Compound & Case & Functional & Remark & Result \\
\hline
amorphous In-Ga-Zn oxide (In:Ga:Zn = 2:1:2) & O atom (bonded to 2 In and 1 Zn at 1.87 to 2.11 Å), defect-free, quenched sample 1 & r2SCAN with semicore states & such values missed their lab check; a learned potential made the glass & nuclear quadrupole coupling constant C_Q of ¹⁷O 4.65 MHz \\
amorphous InGaZnO_x (In/Ga/Zn molar ratio 3/1/2) & O atom (bonded to 3 In and 1 Zn at 1.96 to 2.18 Å), pristine structure from quench run 6 & LAK on r2SCAN geometries & such values missed their lab check; a learned potential made the glass & nuclear quadrupole coupling constant C_Q of ¹⁷O -0.87 MHz \\
amorphous InGaZnO_x (In/Ga/Zn molar ratio 1/2/1) & O atom (bonded to 1 In and 2 Ga; 2.74 Å from the defect) at an O vacancy holding two H (charge +2; as one H on metal and a hydroxyl; the missing O was bonded to 1 In, 2 Ga and 1 Zn; nearest metals Zn at 1.8 Å, In at 2.0 Å, Ga at 2.4 Å, Ga at 2.8 Å and Ga at 3.2 Å) & HSE06 on r2SCAN geometries & such values missed their lab check; a learned potential made the glass; includes a lasting rearrangement of the glass & nuclear quadrupole coupling constant C_Q of ¹⁷O 5.15 MHz \\
amorphous InGaZnO_x (In/Ga/Zn molar ratio 2/1/1) & O atom (bonded to 3 In and 1 Ga; 2.96 Å from the defect) at an O vacancy holding two H (charge +2; as one H on metal and a hydroxyl; the missing O was bonded to 3 In and 1 Zn; nearest metals Zn at 1.8 Å, In at 2.1 Å, In at 2.4 Å, In at 2.4 Å and Ga at 3.8 Å) & LAK on r2SCAN geometries & such values missed their lab check; a learned potential made the glass & nuclear quadrupole coupling constant C_Q of ¹⁷O -2.16 MHz \\
InGaZnO₄ in the amorphous phase & O atom (bonded to 1 In, 1 Ga and 2 Zn; 3.95 Å from the defect) at an O vacancy holding one H (charge +1; as H on metal; the missing O was bonded to 1 In, 1 Ga and 2 Zn; nearest metals Ga at 1.9 Å, Zn at 2.3 Å, Zn at 2.4 Å, In at 2.5 Å and Zn at 3.2 Å) & HSE06 on r2SCAN geometries & such values missed their lab check; a learned potential made the glass; the sign means little, as η is near 1 & nuclear quadrupole coupling constant C_Q of ¹⁷O 3.29 MHz \\
amorphous In-Ga-Zn oxide (In:Ga:Zn = 4:1:1) & O atom (neighbours In at 2.08 Å (which has 5 O), In at 2.10 Å (5 O), In at 2.13 Å (6 O); 2.52 Å from the defect) at an O vacancy holding one H (charge +1; as H on metal; the missing O was bonded to 3 In and 1 Zn; nearest metals In at 2.0 Å, In at 2.2 Å, Zn at 2.3 Å, In at 2.4 Å and Zn at 3.2 Å) & r²SCAN & such values missed their lab check; a learned potential made the glass & nuclear quadrupole coupling constant C_Q of ¹⁷O 2.67 MHz; EFG asymmetry parameter η 0.62 \\
amorphous In-Ga-Zn oxide (In:Ga:Zn = 1:3:2) & O atom (bonded to 1 In and 2 Ga; 3.23 Å from the defect) at an O vacancy holding one H (charge -1; as H on metal; the missing O was bonded to 1 In and 2 Ga; nearest metals Ga at 1.5 Å, Ga at 1.7 Å, In at 2.7 Å, Zn at 3.1 Å and In at 3.5 Å) & LAK on r2SCAN geometries & such values missed their lab check; a learned potential made the glass; metals trap two of the electrons, and in HSE06 such forms are almost never as stable as charge +1 & nuclear quadrupole coupling constant C_Q of ¹⁷O 5.66 MHz \\
amorphous indium gallium oxide with an atomic In:Ga ratio of 1:5 & O atom (bonded to 3 Ga at 1.82 to 2.32 Å), pristine structure from quench run 2 & HSE06 on r2SCAN geometries & such values missed their lab check; a learned potential made the glass & nuclear quadrupole coupling constant C_Q of ¹⁷O 5.20 MHz \\